DFT results

Formula; Case; Method; Result
ZB gallium monoarsenide; nitrogen–hydrogen complex (N_As–Hᵢ), q = 0, S = 1/2, approximately C_3v symmetry; DD-PBE0 on HSE06 geometries; "sum of As atomic spin populations 0.28 electrons; sum of Ga atomic spin populations 0.47 electrons; sum of H atomic spin populations 0.18 electrons; sum of N atomic spin populations 0.06 electrons"
4H-carborundum; arsenic–chlorine complex (AsSi–ClC), 4H, charge +1, S = 1/2, hexagonal C and Si sites, approx. Cs symmetry; DD-PBE0 on HSE06 geometries; "sum of As atomic spin populations 0.00 electrons; sum of C atomic spin populations 0.27 electrons; sum of Cl atomic spin populations 0.02 electrons; sum of Si atomic spin populations 0.71 electrons"